DFT results

| Crystal | System | Theory | Result |
|---|---|---|---|
| gaseous WOCl4(AsH3)⁻ | doublet, anion of: (arsine)tetrachlorooxotungsten | ωB97X-D3(BJ) | per-atom Cl Hirshfeld spin population 0.05; Hirshfeld spin population on the arsine ligand 0.00 |
| gaseous ZrEtCl3⁻ | doublet, anion of: trichloro(ethyl)zirconium | ωB97X-D3(BJ) | per-atom Cl Hirshfeld spin population 0.04 |
| gaseous CFCl2I⁻ | doublet, anion of: dichlorofluoroiodomethane | ωB97X-D3(BJ) | per-atom Cl Hirshfeld spin population 0.07; Hirshfeld spin density on I 0.39 |
| gaseous ZrCp2Cl2⁻ | doublet, anion of: dichlorobis(cyclopentadienyl)zirconium | ωB97X-D3(BJ) | per-atom Cl Hirshfeld spin population 0.05 |
| gaseous MoCl2(CO)3⁻ | doublet, anion of: tricarbonyldichloromolybdenum | ωB97X-D3(BJ) | per-atom Cl Hirshfeld spin population 0.07; lowest spin population on any one carbonyl ligand from Hirshfeld analysis 0.04; max Hirshfeld ρ_spin on one CO ligand 0.16 |
| gaseous Zr(tBu)Cl3⁻ | doublet, anion of: (tert-butyl)trichlorozirconium | ωB97X-D3(BJ) | per-atom Cl Hirshfeld spin population 0.04 |
| gaseous Ga(CH2SiMe3)Cl2⁻ | doublet, anion of: dichloro(trimethylsilylmethyl)gallium | ωB97X-D3(BJ) | per-atom Cl Hirshfeld spin population 0.08 |
| gaseous WOCl4(C2H4)⁻ | doublet, anion of: tetrachloro(ethylene)oxotungsten | ωB97X-D3(BJ) | per-atom Cl Hirshfeld spin population 0.06; Hirshfeld spin population on the ethylene ligand 0.00 |
| gaseous MoCpCl2⁻ | triplet, anion of: dichloro(cyclopentadienyl)molybdenum | ωB97X-D3(BJ) | per-atom Cl Hirshfeld spin population 0.10 |
| gaseous ReO2Cl3⁻ | doublet, anion of: trichlorodioxorhenium | ωB97X-D3(BJ) | per-atom Cl Hirshfeld spin population 0.05 |
| gaseous Ga(CH2Ph)Cl2⁻ | doublet, anion of: (benzyl)dichlorogallium | ωB97X-D3(BJ) | per-atom Cl Hirshfeld spin population 0.08 |
| gaseous Hf(tBu)Cl3⁻ | doublet, anion of: (tert-butyl)trichlorohafnium | ωB97X-D3(BJ) | per-atom Cl Hirshfeld spin population 0.04 |